First-principles data

- LaHf2Rh2 (space group I4/mmm): r2SCAN electric field gradient (EFG) V_zz at lanthanum nuclei 4.48 ×10²¹ V/m², quadrupole asymmetry parameter for lanthanum 0.00, La quadrupolar coupling constant C_Q (absolute value) 22.3 MHz, highest-frequency La NQR line 4.78 MHz, electric field gradient (EFG) V_zz at hafnium nuclei 23.0 ×10²¹ V/m², quadrupole asymmetry parameter for hafnium 0.00
- Nb2Ni3Si (space group R-3m, no. 166): r2SCAN minimum nickel–silicon bond distance d_min 2.37 Å, minimum niobium–nickel bond distance d_min 2.78 Å
- LiBiHgF6 (space group P-31c, no. 163): r2SCAN electron effective mass 0.89 m0
- LaPdPtZn (space group R3m, no. 160): r2SCAN interband imaginary permittivity ε″ at 0.5 eV 72, interband imaginary permittivity ε″ at 0.75 eV 60, interband imaginary permittivity ε″ at 1 eV 33, interband imaginary permittivity ε″ at 1.25 eV 22, interband imaginary permittivity ε″ at 1.5 eV 22, interband imaginary permittivity ε″ at 2 eV 13
- PdPtAuZn (space group P4mm, no. 99): r2SCAN minimum palladium–zinc bond distance d_min 2.60 Å, minimum platinum–zinc bond distance d_min 2.60 Å, minimum palladium–gold bond distance d_min 2.84 Å
- MnICl3 (space group P21/c, no. 14): r²SCAN+U+rVV10 plasma energy 0.66 eV, RMS Fermi velocity 1.37 ×10⁵ m/s, ρ·λ 170 ×10⁻¹⁶ Ω m², minimum plasma frequency 0.37 eV, maximum plasma frequency 0.90 eV, product of resistivity and electron mean free path along the most favourable axis 93.8 ×10⁻¹⁶ Ω m²
- MgHfB4 (space group P6/mmm, no. 191): r2SCAN interband imaginary permittivity ε″ at 3 eV 8.1, interband imaginary permittivity ε″ at 5 eV 7.2
- SnNbF7 (space group P21/m, no. 11): r²SCAN+rVV10 electric field gradient (EFG) V_zz at tin nuclei -9.40 ×10²¹ V/m², quadrupole asymmetry parameter for tin 0.45, electric field gradient (EFG) V_zz at niobium nuclei 5.61 ×10²¹ V/m², quadrupole asymmetry parameter for niobium 0.73, Nb quadrupolar coupling constant C_Q (absolute value) 43.4 MHz, highest-frequency Nb NQR line 6.91 MHz
- NaBrO4·H2O (space group C2/c, no. 15): HSE06 calculated VBM–CBM gap 5.7 eV
- Sr2Rh3CuGa4 (space group P-4m2): r2SCAN spectral extent of optical hyperbolicity 0.00 eV, absorptive part ε_2 of the interband dielectric function averaged from 800 to 2500 nm 43
- Sc2Hf3Zr2 (space group C2/m): r2SCAN N(E_F) including spin-orbit coupling 0.90 per eV per atom, E_coh (SOC) 5.27 eV atom⁻¹
- MgMo3S4 (space group P-1, no. 2): r2SCAN m_h* (16° from a*) 1.3 m0, hole band mass in a direction inclined at 16° to [001] 1.9 m0, hole mass m_h at 26° off the b-axis 2.7 m0
- Na3BiSc2Te6 (space group C2/m): r²SCAN+rVV10 mean Na Bader volume 10.1 Å^3, mean Bi Bader volume 25.2 Å^3, mean Sc Bader volume 12.1 Å^3, mean Te Bader volume 46.3 Å^3
- Ba2AlUS6 (space group Fm-3m): r2SCAN absolute local spin moment on U including SOC 1.04 Bohr magnetons
- MgGaRhO4 (space group P4122): r2SCAN Ga 4s electron count per atom (filled states) 0.5, centre of gravity of the occupied Ga 4s states with respect to the top of the valence band -6.76 eV, Ga 4p electron count per atom (filled states) 0.7, centre of gravity of the occupied Ga 4p states with respect to the top of the valence band -5.39 eV, Rh 4d electron count per atom (filled states) 7.3, centre of gravity of the occupied Rh 4d states with respect to the top of the valence band -2.06 eV
- Er5Au2Bi (space group I4/mcm, no. 140): r2SCAN electronic DOS at the Fermi energy 0.78 per eV per atom
- Cs2YInI6 (space group Fm-3m, no. 225): r²SCAN + SOC spin-splitting energy ΔE (VB) 0.00 meV, VB spin-splitting coefficient α 0.00 eV Å, spin-orbit-induced spin splitting in the conduction band 0.00 meV, CB spin-splitting coefficient α 0.00 eV Å
- LaPt2InSi (space group P4/nmm, no. 129): r2SCAN CIELAB lightness L* 73, redness (a*) 1, b* coordinate in CIELAB colour space 6, CIELAB chroma C* 6
- Cs2CuVS4 (space group Fddd, no. 70): r²SCAN+rVV10 shifted to the HSE06 gap static index of refraction (electronic only) 2.21, high-frequency dielectric constant ε_∞ 4.90, refractive index at a wavelength of 589 nm 2.42, long-wavelength refractive-index anisotropy 0.257, optical birefringence at 589 nm 0.356, absorption threshold for vertical transitions at α = 1 μm⁻¹ 2.67 eV
- Cu3Ag (space group P4/mmm, no. 123): r2SCAN electronic DOS at the Fermi energy 0.28 per eV per atom
- Sr2Pd3Au (space group R-3m, no. 166): r2SCAN absorption cross section per particle volume (C_abs/V) for a small sphere immersed in water, 400 to 700 nm 21 μm²/μm³, absorption cross section per particle volume (C_abs/V) for a small sphere immersed in water, 700 to 1350 nm 6.0 μm²/μm³
- Y2Rh3IrGe4 (space group P-4m2, no. 115): r2SCAN PDOS(E_F) of yttrium 4d orbitals per eV per atom of Y 0.66, PDOS(E_F) of rhodium 4d orbitals per eV per atom of Rh 0.48, PDOS(E_F) of iridium 5d orbitals per eV per atom of Ir 0.38, PDOS(E_F) of germanium 4s orbitals per eV per atom of Ge 0.022, PDOS(E_F) of germanium 4p orbitals per eV per atom of Ge 0.23
- Sr(BF4)F (space group C2/c, no. 15): HSE06 calculated VBM–CBM gap 8.1 eV
- Ca3Ag2Ga9 (space group Immm, no. 71): r2SCAN unscreened Drude plasma frequency ħω_p 3.60 eV, smallest principal Drude plasma energy ħω_p 2.78 eV, lowest bulk plasmon energy 13.40 eV, −ε′/ε″ (633 nm) 0.12, absorptance averaged over the solar spectrum in the opaque limit 38 %, visible light transmittance of a 10 nm film 14 %